Computed values

orthorhombic K2TlCl3 [No. 71] was studied in PBEsol, where its volume equals 30.6 Å³ per atom.
Within PET-OMat-S (machine-learned potential), Ta5Rh4Pd [P4/mmm] is found to have a volume of 16.0 Å³ per atom.